Calculated properties

When TaO2 (tantalum oxide) (space group No. 14) is calculated with r²SCAN+rVV10, the average discharge voltage to a 0.05 V cutoff vs. Li metal is 0.80 V, the Li storage capacity down to 0.05 V is 503 mAh/g and the relative volume change upon reaction with lithium down to 0.05 V is 89 %.
When Ta2NbO8 (tantalum niobium oxide) (space group No. 35) is calculated with r²SCAN, the average discharge voltage to a 0.05 V cutoff vs. Li metal is 0.99 V, the Li storage capacity down to 0.05 V is 736 mAh/g and the relative volume change upon reaction with lithium down to 0.05 V is 56 %.